Formula & Symmetry & System & Functional & Remark & Result \\
\hline
polar Pca2₁ phase of HfO2 with 18.8 cat.% Sm and compensating vacancies on 4.69% of O sites & - & zero stress, one Hf26Sm6O61 special quasirandom structure (SQS) & DFT-PBEsol & not checked against measurements; the polar phase is strongly distorted & direction-averaged optical permittivity 4.98 \\
shorted FeCAP made of (001)-oriented Pca21 ZrO2 and (111)-oriented, tantalum-terminated TaC electrodes & - & 8 cation layers, rock-salt TaC strained to match the film, abrupt interfaces, single domain, polarization referenced to cubic fluorite & TASK on r²SCAN+rVV10 geometries & the same calculation in HSE06 missed its lab check & Φn (P pointing away from the interface) 1.17 eV; n-type SBH (polarization into the interface) 1.81 eV; Φp (P pointing away from the interface) 3.96 eV; hole Schottky barrier height with polarization pointing toward the interface 3.33 eV \\
Hf adatom on free-standing monolayer 2H-WS2 & - & - & dielectric-dependent range-separated hybrid r²SCAN & such values missed their lab check & (+1/+2) double donor level above the valence band 0.17 eV; (+1/+2) double donor level below the conduction band 2.76 eV; absolute (+2/+1) transition level (vacuum level = 0) -6.26 eV \\
HCOOH* → CHOH* + O* on Ir(111) already carrying 11.6 × 10¹⁴ F adatoms/cm² & - & A = 1.03 nm² & r²SCAN+rVV10//rev-vdW-DF2 & not checked against measurements & ΔE_rxn (species adsorbed separately) 0.38 eV \\
amorphous Si3N4 with 4.3×10¹⁴ cm⁻² NH2 and 4.3×10¹⁴ cm⁻² NH & - & reaction aniline → NHPh* + H* (by N-H scission, opening one of the surface's Si-N bonds), 1.16 nm² supercell, gas pressure 10 Pa & transition-state theory on ωB97M-V//r²SCAN+rVV10 & r2SCAN+rVV10 missed its lab check on sticking probabilities; its edge-sharing tetrahedra may be unusually reactive; one patch of a glass that a learned potential made; the adsorbed and transition states count from slightly different forms of the surface; the slab has a lower form & activation energy for reaction out of the adsorbed state from the Arrhenius equation at 250 °C 1.60 eV; log10 of the first-order rate constant for reaction of the adsorbed species, in s⁻¹, at 250 °C -3.5; log10 of the one-way (forward) rate per site in s⁻¹ at 250 °C, with no reverse reaction -8.6 \\
reaction Ru(cod)(CO)3* → Ru(cyclo[CCH2CH2CHCHCH2CH2CH])(CO)3* + H* on Ru(0001) & - & cod: 1,5-cyclooctadiene & r²SCAN+rVV10//rev-vdW-DF2 & the same calculation in rev-vdW-DF2 missed its lab check & ETS − E(gas-phase reactant) -4.44 eV \\
gas-phase dissociative ionization e⁻ + Hthd → (CH3)3CC(O)CHC(OH)C(CH2)(CH3)2⁺ (rearranged) + H + 2 e⁻ & - & parent molecule: 2,2,6,6-tetramethyl-3,5-heptanedione (enol) & ωB97M-V//ωB97X-D3(BJ) & - & thermochemical threshold Eth(0 K) 9.47 eV \\
gas-phase reaction Hf(OMe)3(OSiMe3) → Hf(OMe)3 + OSiMe3 & - & - & r²SCAN-D4//PBE0-D3(BJ) & not checked against measurements & BDE at 298 K 541.9 kJ/mol \\
an isolated pair of neutral P and Re atoms & - & lowest electronic state found, spin-unrestricted & scalar-relativistic Hartree-Fock & unlike r2SCAN's & net number of unpaired spins at a separation of 1.8 Å 2; net number of unpaired spins at a separation of 2 Å 4 \\
clean GaAs(111)A-(2×2) surface & - & neutral Al atom on Ga's site, surface supercell of 1.66 nm² & RPBE//r²SCAN+rVV10 & r2SCAN+rVV10 missed its lab check & segregation energy from the fifth atomic layer to the top atomic layer (negative if favourable) 0.30 eV; fifth-to-third atomic layer segregation energy ΔE_seg (negative when energetically favored) -0.01 eV \\
a free-standing (-111) film of 3 cation layers cut from monoclinic (P21/c) Hf0.5Zr0.5O2 & - & Hf and Zr in alternate planes, in-plane lattice relaxed, with areas as cut, bare & one-shot HSE06 on r²SCAN+rVV10 orbitals and geometries & this method missed its lab check; the k-mesh can miss a band edge & IE from the bulk valence band edge (two-face mean) 7.94 eV \\
polar Pca2₁ phase of Hf0.5Zr0.5O2 with 18.8 cat.% Yb and compensating vacancies on 4.69% of O sites & - & stress-free, one Hf13Zr13Yb6O61 SQS, monodomain, 1 = long axis, 3 = polarization direction with fluorite as the nonpolar reference & r²SCAN+rVV10 & not checked against measurements; the polar phase is strongly distorted & e33 -0.47 C m⁻²; e31 0.17 C m⁻²; e32 -0.67 C m⁻²; e15 0.23 C m⁻²; e24 0.77 C m⁻² \\
alpha-aluminium oxide & R-3c & Ag substituting for Al, charge state -2, off-center Ag, free-carrier scattering neglected, defect concentration 1×10²⁰ cm⁻³ & HSE06 (partly with r²SCAN force constants) + T-matrix and Boltzmann transport & the same calculation in r2SCAN missed its lab check on dopants that give free carriers; the defect's scattering is probably a little low & mean inverse phonon lifetime at 2 THz from defect-induced force-constant changes alone 1.2 ns⁻¹; mean inverse phonon lifetime at 3 THz from defect-induced force-constant changes alone 6.0 ns⁻¹; mean inverse phonon lifetime at 4 THz from defect-induced force-constant changes alone 26 ns⁻¹; mean inverse phonon lifetime at 6 THz from defect-induced force-constant changes alone 150 ns⁻¹; mean inverse phonon lifetime at 8 THz from defect-induced force-constant changes alone 190 ns⁻¹; mean inverse phonon lifetime at 12 THz from defect-induced force-constant changes alone 220 ns⁻¹ \\
wurtzite GaN with La on 16.7% of the cation sites & - & (0001) film at -2% biaxial strain, one quasi-random Ga40La8N48 cell, uniform polarization reversal through the layered hexagonal structure & DFT-r2SCAN & not checked against measurements & ferroelectric switching barrier 446.9 meV per formula unit; relative energy of the reversed state (initial state = 0, dopants not redistributed) 11.3 meV per formula unit; ½ΔP on switching, c-axis component 128.0 μC cm⁻² \\
(111) intrinsic SF in a zincblende Cd0.5Mg0.5Te mixed crystal with randomly distributed alloy atoms & - & no segregation & DFT-r2SCAN & this method missed its lab check & fault energy γ 3.3 mJ/m² \\
monoclinic HfO2 & P21/c & Si on Hf's site, charge +1, spin 1/2, about C1 symmetry, nucleus: Hf with 7 O at 2.03 to 2.27 Å, 2.15 Å from the atom with the most spin & DFT-HSE06 & - & spin density integrated over the atom's Voronoi cell -0.003 electrons; atomic d spin population ρd (PAW sphere) -0.004 electrons \\